Simulation summary

crystal & system & functional & remark & result \\
\hline
parallel bilayer of InSe in AbbA AbbA stacking & at +1% biaxial strain, sites lettered from the bottom, anions in capitals & LDA & not checked against measurements & energy relative to AbbA BccB stacking 87.46 meV per unit cell; interlayer spacing between the facing atomic planes 3.719 Å \\
bilayer of GaSe-type In2SSe (Se-In-In-S from the bottom) on InSe midway between AbbA BccB and AbbA CaaC stacking & sites lettered from the bottom, anions in capitals, strained to a common lattice & optB86b-vdW & not checked against measurements; sensitive to the choice of valence shells & energy relative to AbbA BccB stacking 18.63 meV per unit cell; interlayer spacing between the facing atomic planes 3.163 Å \\
parallel bilayer of GaSe-type AlTe on InSe with its upper layer shifted 5/12 of the cell's long diagonal from AbbA AbbA stacking & sites lettered from the bottom, anions in capitals, strained to a common lattice, AbbA BccB is at 1/3 & r2SCAN+rVV10 & not checked against measurements & energy relative to AbbA BccB stacking 10.12 meV per unit cell; interlayer spacing between the facing atomic planes 3.424 Å; electrostatic potential step (vacuum above minus below) 97.9 mV \\